{"formula": "Bi2Sc3SbO12", "sg": "No. 13", "xc": "DFT-HSE06", "computed bandgap energy [eV]": 2.9}
{"formula": "Na2CdTe2", "sg": "No. 36", "xc": "DFT-HSE06", "computed bandgap energy [eV]": 2.0}
{"formula": "KNa2Ba2H5Br2", "sg": "I4/mmm", "xc": "HSEsol", "computed bandgap energy [eV]": 4.2}
{"formula": "BC9N2", "sg": "No. 6", "xc": "DFT-HSE06", "computed bandgap energy [eV]": 0.0}
{"formula": "Ca2MgSc2HfO8", "sg": "No. 14", "xc": "DFT-HSE06", "computed bandgap energy [eV]": 5.4}
{"formula": "CuZn2AlP8", "sg": "No. 14", "xc": "DFT-HSE06", "computed bandgap energy [eV]": 1.1}
{"formula": "Ag12Hg5PdGe6S24", "sg": "No. 1", "xc": "r2SCANh", "computed bandgap energy [eV]": 1.1}
{"formula": "ZnAu2SnS4", "sg": "No. 82", "xc": "r2SCAN+rVV10", "computed bandgap energy [eV]": 0.0}
{"formula": "Rb2K2OCl2", "sg": "No. 139", "xc": "an optimally tuned hybrid with spin-orbit coupling", "computed bandgap energy [eV]": 3.6}
{"formula": "Zn2AlSbN4", "sg": "No. 7", "xc": "r2SCAN+rVV10", "computed bandgap energy [eV]": 1.7}
{"formula": "RbIrSe2", "sg": "No. 166", "case": "start: r²SCAN", "xc": "GW (G0W0 from r2SCAN)", "computed bandgap energy [eV]": 1.8}
{"formula": "HfSnN2", "sg": "No. 160", "xc": "DFT-HSE06", "computed bandgap energy [eV]": 1.6}
{"formula": "BeThSiO5", "sg": "No. 14", "xc": "DFT-r2SCAN", "computed bandgap energy [eV]": 5.4}
{"formula": "Ag5Au2In5(SO4)12", "sg": "No. 10", "xc": "DFT-HSE06", "computed bandgap energy [eV]": 2.1}
{"formula": "Mg2In2SeS4", "sg": "No. 164", "xc": "HSE06 with spin-orbit coupling", "computed bandgap energy [eV]": 1.2}
{"formula": "CsSiTe2", "sg": "C2/m", "xc": "DFT-HSE06", "computed bandgap energy [eV]": 1.7}
{"formula": "CsNb5W4Si18N36", "sg": "Amm2", "xc": "DFT-r2SCAN", "computed bandgap energy [eV]": 0.0}
{"formula": "MgSc4Al6O16", "sg": "No. 13", "xc": "DFT-HSE06", "computed bandgap energy [eV]": 5.9}
{"formula": "MoPo2O7", "sg": "Pmn21", "xc": "r2SCAN+rVV10", "computed bandgap energy [eV]": 3.4}
{"formula": "pyrite-type SiN2", "xc": "DFT-HSE06", "computed bandgap energy [eV]": 6.7}
{"formula": "CaSnAs", "sg": "P4/nmm", "xc": "DFT-HSE06", "computed bandgap energy [eV]": 0.0}
{"formula": "RhTaO4", "sg": "No. 65", "xc": "DFT-HSE06", "computed bandgap energy [eV]": 1.2}
{"formula": "Li2La6Y2Si6O24(O2)", "sg": "No. 2", "xc": "DFT-HSE06", "computed bandgap energy [eV]": 5.0}
{"formula": "Na2LiBa4AgTe4F4", "sg": "P-4m2", "xc": "r2SCAN+rVV10", "computed bandgap energy [eV]": 2.6}
{"formula": "K4Pd(PO4)2", "sg": "C2/m", "xc": "DFT-HSE06", "computed bandgap energy [eV]": 4.2}
{"formula": "Zn12AuHf11O36", "sg": "No. 1", "xc": "DFT-HSE06", "computed bandgap energy [eV]": 2.0}
{"formula": "Mg2AlO2(BO3)", "sg": "No. 55", "xc": "DFT-HSE06", "computed bandgap energy [eV]": 7.4}
{"formula": "AsS7", "sg": "P1", "xc": "G0W0 with spin-orbit coupling", "computed bandgap energy [eV]": 3.6}
{"formula": "Cs2ZnSnSe4", "sg": "No. 15", "xc": "DFT-HSE06", "computed bandgap energy [eV]": 1.9}
{"formula": "V3WO10", "sg": "No. 6", "xc": "DFT-r2SCAN", "computed bandgap energy [eV]": 0.0}
{"formula": "Na3LiP4O12", "sg": "C2", "xc": "DFT-HSE06", "computed bandgap energy [eV]": 7.4}
{"formula": "NaLiBi2Se4", "sg": "No. 10", "xc": "DFT-HSE06", "computed bandgap energy [eV]": 1.6}